SCAN predicts that GaTa₃ (space group Pm3̄n, no. 223) has a mean density of states in a window of roughly ±0.2 eV centred on EF of 1.300 states/eV per atom.
vdW-DF3-opt2 predicts that PtNb (space group P4/mmm, no. 123) has a mean density of states in a window of roughly ±0.2 eV centred on EF of 0.608 states/eV per atom and a ⟨vF⟩ of 6.150 10⁵ m/s.
DFT-HSE06 gives CuPb2P3 (space group Imm2) a mean density of states in a window of roughly ±0.2 eV centred on EF of 0.077 states/eV per atom.
rVV10 gives Pt₂VS₃Se₃ (space group P3m1, no. 156) a mean density of states in a window of roughly ±0.2 eV centred on EF of 0.318 states/eV per atom, a spin polarisation near the Fermi level of 68.98 %, a polycrystalline shear modulus in the Voigt-Reuss-Hill approximation of 26.09 GPa, an isotropic Young's modulus in the Voigt–Reuss–Hill (VRH) scheme of 66.58 GPa, a C11 of 139.3 GPa and a C12 of 54.88 GPa.
DFT-PBEsol gives Hg₃CdRh₂ (space group Cmmm, no. 65) a mean density of states in a window of roughly ±0.2 eV centred on EF of 0.367 states/eV per atom, a polycrystalline shear modulus in the Voigt-Reuss-Hill approximation of 42.82 GPa, an isotropic Young's modulus in the Voigt–Reuss–Hill (VRH) scheme of 116.1 GPa, a ν_VRH of 0.356, a polycrystalline P-wave velocity of 3.624 km s⁻¹ and a S-wave velocity of the polycrystalline material of 1.713 km s⁻¹.
DFT-r2SCAN gives Si₂CGe (space group Pmn2₁, no. 31) ([010] axis strained uniaxially by +1.2%) a mean density of states in a window of roughly ±0.2 eV centred on EF of 0.158 states/eV per atom, an energy difference ΔE with respect to the unstrained lattice of 1.432 meV/atom and a uniaxial normal stress (compression negative) of 2.450 GPa.
rVV10 gives In4BAs4Sb (space group R3m) (at 3 GPa) (remark: doubtful) a mean density of states in a window of roughly ±0.2 eV centred on EF of 0.107 states/eV per atom.
DFT (LDA) gives SnLa₃O (space group Pm3̄m, no. 221) (+1.6% biaxial strain in (001), no Poisson relaxation) a mean density of states in a window of roughly ±0.2 eV centred on EF of 0.936 states/eV per atom, an energy difference ΔE with respect to the unstrained lattice of 7.411 meV/atom and an average of the two in-plane principal stresses (tension taken as positive) of 2.785 GPa.
DFT-PBEsol gives Ga₂PSb (space group C2/m, no. 12) a mean density of states in a window of roughly ±0.2 eV centred on EF of 0.424 states/eV per atom, a ⟨vF⟩ of 9.140 10⁵ m/s, a polycrystalline shear modulus in the Voigt-Reuss-Hill approximation of 23.42 GPa, an isotropic Young's modulus in the Voigt–Reuss–Hill (VRH) scheme of 63.68 GPa, a ν_VRH of 0.359 and a polycrystalline P-wave velocity of 4.163 km s⁻¹.
DFT (LDA) predicts that Rh₅Mg (space group P6̄2m, no. 189) (biaxial ε∥ = +1%, (0001) plane) has a mean density of states in a window of roughly ±0.2 eV centred on EF of 1.267 states/eV per atom.
DFT-PBEsol predicts that PdTi₂Si₂ (space group Immm, no. 71) has a mean density of states in a window of roughly ±0.2 eV centred on EF of 0.732 states/eV per atom, a polycrystalline shear modulus in the Voigt-Reuss-Hill approximation of 93.11 GPa, an isotropic Young's modulus in the Voigt–Reuss–Hill (VRH) scheme of 235.5 GPa, a ν_VRH of 0.265, a polycrystalline P-wave velocity of 7.060 km s⁻¹ and a S-wave velocity of the polycrystalline material of 3.993 km s⁻¹.
WC gives Si2C (space group I-4m2) a mean density of states in a window of roughly ±0.2 eV centred on EF of 0.212 states/eV per atom.